Computed values

With r2SCAN+rVV10, we obtain for BaMgSbF in P4/nmm a mean Bader charge on barium atoms of 1.56 e, a mean Bader charge on magnesium atoms of 1.55 e, a mean Bader charge on antimony atoms of -2.24 e and a mean Bader charge on fluorine atoms of -0.87 e.